DFT results

(100) CGeSiSn surface [Pmm2], d_slab = 12.6 Å / HSE06 / N(E) within ~0.2 eV of EF: 0.115 states/eV per atom
CaLa2As2 [P4/mbm] / OFR2 / N(E) within ~0.2 eV of EF: 0.398 states/eV per atom
In3Sc2 [P4/m] / HSE06 / N(E) within ~0.2 eV of EF: 0.511 states/eV per atom
(110) ordered TiIn0.5Ga0.5 surface [P4/mmm], d_slab = 4.1 Å / r²SCAN+D3(BJ) / N(E) within ~0.2 eV of EF: 2.086 states/eV per atom
In2Ir2Sr [P4/nmm] / r²SCAN+rVV10 / N(E) within ~0.2 eV of EF: 0.390 states/eV per atom
PtSSe [P-3m1] / rev-vdW-DF2 / N(E) within ~0.2 eV of EF: 0.173 states/eV per atom
NbW, (010)-oriented slab, slab thickness ca. 11 Å, Miller indices {100} in the underlying cubic lattice, Re substitution at the outermost W positions / r2SCAN / N(E) within ~0.2 eV of EF: 0.836 states/eV per atom
(101) AlPd2 surface [I4/mmm], d_slab = 14.1 Å / r²SCAN+rVV10 (remark: doubtful) / N(E) within ~0.2 eV of EF: 0.343 states/eV per atom
Ni4Zn, (110) film, about 12 Å thick ({210} on the underlying cubic axes), with Cu for the outermost Ni / PBEsol / N(E) within ~0.2 eV of EF: 1.133 states/eV per atom / spin polarization P close to the Fermi level: -49.06 % / highest spin moment of any atom: 0.356 μB
NbRu3Ni2Al4 [Amm2], (010) surface, 8.4 Å film / HSE06 / N(E) within ~0.2 eV of EF: 0.359 states/eV per atom
(010) AlNi2P surface [P2_1/c], d_slab = 8.2 Å / r2SCAN / N(E) within ~0.2 eV of EF: 0.490 states/eV per atom
(001) Pt3Sn4 surface [C2/m], d_slab = 16.2 Å / r²SCAN+SOC / N(E) within ~0.2 eV of EF: 0.420 states/eV per atom
(11-20) AuBiInNi3 surface [P3m1], d_slab = 4.4 Å / PBEsol / N(E) within ~0.2 eV of EF: 0.873 states/eV per atom
TiGa2, (001) film, about 12 Å thick / HSE06 / N(E) within ~0.2 eV of EF: 0.287 states/eV per atom
Fe5Si [Cmmm] / PBEsol / N(E) within ~0.2 eV of EF: 0.831 states/eV per atom / spin polarization P close to the Fermi level: 28.72 % / Voigt–Reuss–Hill shear modulus: 108.1 GPa / E_VRH: 280.7 GPa / highest spin moment of any atom: 2.229 μB / Voigt-Reuss-Hill Poisson ratio ν_VRH: 0.299
FePt2, (10-10)-oriented slab, roughly 13 Å in thickness, outermost Fe sites occupied by Ru / LDA / N(E) within ~0.2 eV of EF: 1.077 states/eV per atom / spin polarization P close to the Fermi level: -2.41 % / highest spin moment of any atom: 2.971 μB
(11-20) CHf2Mg surface [R-3m], d_slab = 8.1 Å / r²SCAN+SOC / N(E) within ~0.2 eV of EF: 0.750 states/eV per atom
Zr4NbGa3 [I4/mcm], (101) surface, 4.7 Å film / HSE06 / N(E) within ~0.2 eV of EF: 0.637 states/eV per atom
(110) AgCaGaMg surface [F-43m], d_slab = 7.3 Å / vdW-DF3-opt2 / N(E) within ~0.2 eV of EF: 0.575 states/eV per atom
(010) ordered La2Br2.5Cl0.5 surface [C2/m], d_slab = 6.0 Å / TM / N(E) within ~0.2 eV of EF: 0.755 states/eV per atom
CaLa2Cu2O6 [I4/mmm], (101) surface, 11.1 Å film / HSEsol / N(E) within ~0.2 eV of EF: 0.132 states/eV per atom
(0001) InPt3 surface [P6_3/mmc], d_slab = 11.5 Å / PBEsol / N(E) within ~0.2 eV of EF: 0.915 states/eV per atom
AuCaLaPd [F-43m] / PBEsol / N(E) within ~0.2 eV of EF: 0.599 states/eV per atom / ⟨vF⟩: 5.653 10⁵ m/s / Voigt–Reuss–Hill shear modulus: 23.79 GPa / E_VRH: 64.21 GPa / second-order elastic constant C11: 103.0 GPa / second-order elastic constant C12: 55.44 GPa
CoIr2Ru [Cm] / HSE06 / N(E) within ~0.2 eV of EF: 0.515 states/eV per atom / spin polarization P close to the Fermi level: -7.55 % / highest spin moment of any atom: 2.384 μB